With r2SCAN+rVV10 shifted to the HSE06 gap, we obtain for C16H13F6N5O (space group P1) a direct absorption edge (α = 1 μm⁻¹) of 5.30 eV, a computed absorption edge offset above Eg of 0.42 eV, a direct absorption edge (α = 10 μm⁻¹) of 5.44 eV, an α_dir(589 nm) of 0.00 per μm and a limiting efficiency of a 0.5-micrometre-thick solar cell based on the direct absorption spectrum of 0.0 %.

Calculations on NiCl2·2H2O (space group C2/m) with r2SCAN+U+rVV10 shifted to the HSE06 gap yield a direct absorption edge (α = 1 μm⁻¹) of 5.10 eV, a computed absorption edge offset above Eg of 0.68 eV, a direct absorption edge (α = 10 μm⁻¹) of 5.28 eV, an α_dir(589 nm) of 0.00 per μm and a limiting efficiency of a 0.5-micrometre-thick solar cell based on the direct absorption spectrum of 0.0 %.

With r2SCAN shifted to the HSE06 gap, we obtain for NaClF6 (space group C2/m) a direct absorption edge (α = 1 μm⁻¹) of 4.68 eV, a computed absorption edge offset above Eg of 0.09 eV, a direct absorption edge (α = 10 μm⁻¹) of 4.70 eV, an α_dir(589 nm) of 0.00 per μm and a limiting efficiency of a 0.5-micrometre-thick solar cell based on the direct absorption spectrum of 0.0 %.

With r2SCAN+rVV10 shifted to the HSE06 gap, we obtain for C16H12BF4FeNO2 (space group P-1) a direct absorption edge (α = 1 μm⁻¹) of 3.95 eV, a computed absorption edge offset above Eg of 0.19 eV, a direct absorption edge (α = 10 μm⁻¹) of 3.99 eV, an α_dir(589 nm) of 0.00 per μm and a limiting efficiency of a 0.5-micrometre-thick solar cell based on the direct absorption spectrum of 0.1 %.

Calculations on Ba3B2S6 (space group C2/m) with r2SCAN+rVV10 shifted to the HSE06 gap yield a direct absorption edge (α = 1 μm⁻¹) of 3.37 eV, a computed absorption edge offset above Eg of 0.18 eV, a direct absorption edge (α = 10 μm⁻¹) of 3.90 eV, an α_dir(589 nm) of 0.00 per μm and a limiting efficiency of a 0.5-micrometre-thick solar cell based on the direct absorption spectrum of 1.7 %.

With r2SCAN shifted to the HSE06 gap, we obtain for Al3Si2O7(OH)3 (space group P-1) a direct absorption edge (α = 1 μm⁻¹) of 7.98 eV, a computed absorption edge offset above Eg of 0.31 eV, a direct absorption edge (α = 10 μm⁻¹) of 8.90 eV, an α_dir(589 nm) of 0.00 per μm and a limiting efficiency of a 0.5-micrometre-thick solar cell based on the direct absorption spectrum of 0.0 %.

Calculations on Ba2GdTaO6 (space group C2/m) with r2SCAN shifted to the HSE06 gap yield a direct absorption edge (α = 1 μm⁻¹) of 5.12 eV, a computed absorption edge offset above Eg of 0.11 eV, a direct absorption edge (α = 10 μm⁻¹) of 5.81 eV, an α_dir(589 nm) of 0.00 per μm and a limiting efficiency of a 0.5-micrometre-thick solar cell based on the direct absorption spectrum of 0.0 %.

Calculations on C18H20N2Se2 (space group P-1) with r2SCAN+rVV10 shifted to the HSE06 gap yield a direct absorption edge (α = 1 μm⁻¹) of 3.08 eV, a computed absorption edge offset above Eg of 0.02 eV, a direct absorption edge (α = 10 μm⁻¹) of 3.52 eV, an α_dir(589 nm) of 0.00 per μm and a limiting efficiency of a 0.5-micrometre-thick solar cell based on the direct absorption spectrum of 3.6 %.